The etch step (*O)2SiF(OH) + HCl(g) → (*O)SiClF(OH) + *OH (HCl breaking the Si-O back bond) on amorphous SiO2 with 4.1 OH per nm² (at a site where one Si atom starts bonded to F at 1.59, O at 1.59, O at 1.61, O at 1.63 Å, 1.45 nm² cell) was studied in transition-state theory on ωB97M-V//r2SCAN+rVV10 with a CCSD(T) cluster correction (remark: r2SCAN+rVV10 missed its lab check on barriers; one patch of a glass that a learned potential made; one site of one small amorphous model; the reference surface relaxed to a lower form; the surface is metastable, as it has a lower form), where its log10 of the reaction rate per free site (s⁻¹) from the gas at 1 Torr and 25 °C equals -17.2, its log10 of the reaction rate per free site (s⁻¹) from the gas at 1 Torr and 250 °C equals -8.9, its log10 of the reaction rate per free site (s⁻¹) from the gas at 1 Torr and 600 °C equals -4.4, its log10 of the rate constant (s⁻¹) from the adsorbed state at 25 °C equals -13.3, its log10 of the rate constant (s⁻¹) from the adsorbed state at 250 °C equals -2.4 and its log10 of the rate constant (s⁻¹) from the adsorbed state at 600 °C equals 3.4.

The reaction PH3(g) → PH2* + H* (dissociative adsorption) at the two atoms of one dimer (bare Si and bare Si) on H-terminated Si(001)-(2×1) except at the reaction site (in-plane supercell area 2.36 nm²) was studied in transition-state theory on HSE06-D3(BJ)//r2SCAN+rVV10 with a ωB97M-V cluster correction (remark: r2SCAN+rVV10 missed its lab check on barriers), where its log10 of the reaction rate per free site in s⁻¹ from the gas at 1 Torr and 400 °C equals 3.7, its log10 of the reaction rate per free site in s⁻¹ from the gas at 1 Torr and 600 °C equals 3.4, its log10 of the reaction rate per free site in s⁻¹ from the gas at 1 Torr and 800 °C equals 3.3, its log10 of the reaction rate per free site in s⁻¹ from the gas at 1 Torr and 1000 °C equals 3.2, its log10 of the rate constant in s⁻¹ from the adsorbed state at 400 °C equals 6.6 and its log10 of the rate constant in s⁻¹ from the adsorbed state at 600 °C equals 7.9.